First-principles data

According to r²SCAN with a full core hole, an O atom (neighbours Ga at 1.85 Å (which has 4 O), Ga at 1.86 Å (4 O), In at 2.15 Å (5 O)) in a-In–Ga–Zn–O with cation ratio In:Ga:Zn = 1:3:2 (melt-quench model no. 3, without defects, 1 eV smearing, energy calibration from the experimental ZnO peak position) (remark: not checked against measurements; a learned potential made the glass) has a peak cross-section of the O K-edge absorption (1st of 2 peaks) of 1.08 Mb and a peak cross-section of the O K-edge absorption (2nd of 2 peaks) of 1.02 Mb.